Q: What does PBEsol give for interstitial oxygen at the commensurate Ti(0001)/RuAl(110) interface (1 solute per 1.26 nm², 10:18 surface unit cell match, twist angle 5.3°, Ti strain -2.2% and -4.2%) (remark: the same calculation in r2SCAN missed its lab check; an idealized interface, with no sites tried inside the Ti; a lower, rearranged form isn't counted; the conductor would break within itself first)?
A: The Rice-Wang change in the work of separation per solute atom (negative if embrittling) (solute on the RuAl fracture surface) is 1.27 eV.

Task: estimate the RPBE result for Ti at the fcc Cu Σ17(410)[001] symmetric tilt grain boundary (A = 0.79 nm² per solute) (remark: only its sign in r2SCAN was checked against measurements).
Answer: Rice-Wang change in the work of separation per solute atom (negative if embrittling) (solute at its most stable site on either fracture surface) 0.35 eV

Task: estimate the RPBE result for B at the bcc Mo Σ5 (210)[001] symmetric tilt GB (A = 0.89 nm² per solute) (remark: only its sign in r2SCAN was checked against measurements).
Answer: Rice-Wang change in the work of separation per solute atom (negative if embrittling) (solute left where the cleavage finds it) 0.37 eV

Task: estimate the RPBE result for substitutional P on the Ni site at the Σ3 (112)[1-10] symmetric tilt grain boundary of CsCl-type NiAl (A = 0.80 nm² per solute) (remark: not checked against measurements).
Answer: Rice-Wang change in the work of separation per solute atom (negative if embrittling) (solute at its most stable site on either fracture surface) -2.09 eV

Q: What does PBEsol give for interstitial H at the metastable form of the Σ5 (310)[001] symmetric tilt grain boundary in θ-CuAl2 (A = 0.91 nm² per solute) (remark: not checked against measurements; a lower structure may exist)?
A: The Rice-Wang change in the work of separation per solute atom (negative if embrittling) (solute at its most stable site on either fracture surface) is -0.53 eV.

Task: estimate the RPBE result for interstitial B at the Σ3 (111)[1-10] symmetric tilt grain boundary in fluorite NiSi2 (A = 0.88 nm² per solute) (remark: not checked against measurements).
Answer: Rice-Wang change in the work of separation per solute atom (negative if embrittling) (solute at its most stable site on either fracture surface) 1.17 eV

Task: estimate the RPBE result for C at the (10-13)[1-210] symmetric tilt grain boundary in hcp Ru (one solute atom per 0.67 nm²) (remark: only its sign in r2SCAN was checked against measurements).
Answer: Rice-Wang change in the work of separation per solute atom (negative if embrittling) (solute at its most stable site on either fracture surface) -0.34 eV

Q: What does RPBE give for substitutional Mo on Si sites at the Σ11 (113)[1-10] symmetric tilt grain boundary of fluorite-type CoSi2 (A = 0.94 nm² per solute) (remark: not checked against measurements; the fracture surfaces are metastable)?
A: The Rice-Wang change in the work of separation per solute atom (negative if embrittling) (solute at its most stable site on either fracture surface) is -0.53 eV.

Q: What does r2SCAN give for S substitution for Mo at the (103)[010] symmetric tilt GB in C11b-type MoSi2 (A = 0.99 nm² per solute) (remark: not checked against measurements)?
A: The Rice-Wang change in the work of separation per solute atom (negative if embrittling) (solute left where the cleavage finds it) is -5.18 eV, the change in the work of separation per area (solute left where the cleavage finds it) is -0.84 J/m² and the free-surface segregation energy from a substitutional site in bulk MoSi2 (negative if bound) (solute left where the cleavage finds it) is -6.35 eV.

Task: estimate the RPBE result for B at the Σ7 (321)[-111] symmetric tilt grain boundary in fcc Rh (one solute atom per 0.81 nm²) (remark: only its sign in r2SCAN was checked against measurements).
Answer: Rice-Wang change in the work of separation per solute atom (negative if embrittling) (solute left where the cleavage finds it) 0.33 eV

Task: estimate the r2SCAN result for interstitially dissolved O at the [001] symmetric tilt Σ5 (210) boundary in CsCl-type RuAl (A = 1.19 nm² per solute) (remark: not checked against measurements; the host has moments that may be an artifact).
Answer: Rice-Wang change in the work of separation per solute atom (negative if embrittling) (solute at its most stable site on either fracture surface) -1.82 eV, change in the work of separation per area (solute at its most stable site on either fracture surface) -0.24 J/m² and free-surface segregation energy from an interstitial site in bulk RuAl (negative if bound) (solute at its most stable site on either fracture surface) -2.54 eV

Q: What does RPBE give for Si_Sc at the Al3Sc(111)//Ru(0001) CSL interface (1 solute per 0.87 nm², 3:13 surface unit cell match, twist angle 16.1°, Ru strain 2.7% and 2.7%) (remark: the same calculation in r2SCAN missed its lab check; an idealized interface, with no sites tried inside the Ru; the conductor would break within itself first)?
A: The Rice-Wang change in the work of separation per solute atom (negative if embrittling) (solute on the Al3Sc fracture surface) is 0.91 eV.

Task: estimate the r2SCAN result for Ru-site Cl at the commensurate RuAl(110)/TiN(111) heterointerface, Ti-terminated on the TiN side (1 solute per 1.64 nm², 13:21 surface unit cell match, twist angle 11.3°, TiN strain 1.7% and -1.2%) (remark: this method missed its lab check; an idealized interface, with no sites tried inside the TiN; the conductor would break within itself first).
Answer: Rice-Wang change in the work of separation per solute atom (negative if embrittling) (solute on the TiN fracture surface) -4.69 eV and change in the work of separation per area (solute on the TiN fracture surface) -0.46 J/m²